Simulation summary

copper dialuminide [P4/mmm, no. 123], at the lattice parameters of IrAl2 by DFT (PBEsol) -> ⟨d_NN⟩ 2.544 angstrom, ⟨d⟩ from the Cu site to its 10 NNs 2.594 angstrom
TiAgNiAl [P4mm, no. 99], at the lattice parameters of TiRuNiAl by DFT (PBEsol) -> ⟨d_NN⟩ 2.523 angstrom, ⟨d⟩ from the Ag site to its 14 NNs 2.788 angstrom
w-BN [P63mc], +1.5% shear strain between [1-100] and [0001] by DFT (PBEsol) -> ⟨d_NN⟩ 1.556 angstrom, minimum first-shell coordination distance d_min of N 1.554 angstrom, longest N–X distance (X = first-shell neighbor) 1.574 angstrom
SnSb [Fm-3m], on the lattice of SnAs by DFT (PBEsol) -> ⟨d_NN⟩ 2.856 angstrom, ⟨d⟩ from the Sb site to its 6 NNs 2.856 angstrom
Hf2Ge [I4/mcm, no. 140], under biaxial strain of +2.4% in the (001) plane, other dimensions fixed by DFT (PBEsol) -> ⟨d_NN⟩ 2.779 angstrom, minimum first-shell coordination distance d_min of Ge 2.622 angstrom, longest Ge–X distance (X = first-shell neighbor) 2.858 angstrom
AlB2-type TaB2 [P6/mmm], -3% biaxial strain in the (11-20) plane, other dimensions held by DFT (PBEsol) -> ⟨d_NN⟩ 1.936 angstrom, minimum first-shell coordination distance d_min of Ta 2.350 angstrom, longest Ta–X distance (X = first-shell neighbor) 2.380 angstrom
PbZnS2 [P-4m2, no. 115], at the lattice parameters of CdZnS2 by DFT (PBEsol) -> ⟨d_NN⟩ 2.333 angstrom, ⟨d⟩ from the Pb site to its 4 NNs 2.656 angstrom
TaSiB2 [R-3m, no. 166], at the lattice parameters of TaSiC2 by DFT (PBEsol) -> ⟨d_NN⟩ 2.098 angstrom, ⟨d⟩ from the B site to its 6 NNs 2.134 angstrom